Simulation summary

Task: estimate the LDA on r2SCAN+rVV10 geometries result for an orthorhombic (Pca2_1) Hf₀.₅Zr₀.₅O₂(001) ferroelectric capacitor with Ta-terminated TaN(111) electrodes at zero bias (8 cation planes thick, ordered alloy, rock-salt TaN strained to fit the film, abrupt single-domain model, polarization counted from cubic fluorite, with 1/2 O added for each outermost cation at its top interface) (remark: not checked against measurements; an electrode reconstructed; such voltages were far off in lab checks, mostly with the wrong sign).
Answer: built-in potential Vbi (n-type Schottky barrier at the top electrode minus that at the bottom, at D = 0) -0.39 V